rev-vdW-DF2 predicts that the surface reaction MoI₂_ads → MoI_ads + I_ads on Mo(110) with 6.2 × 10¹⁴ cm⁻² of preadsorbed O (surface cell area 1.12 nm²) (remark: the layer rearranges into a higher form than its reference, and a lower one may exist) has a Mo-I distance in the transition state (breaking bond) of 3.29 Å, a magnitude of the transition state's imaginary frequency (rigid slab) of 32 cm-1, a net Bader charge on the adsorbate in the transition state of -0.57 e and a zero-point correction to the forward barrier of -0.01 eV.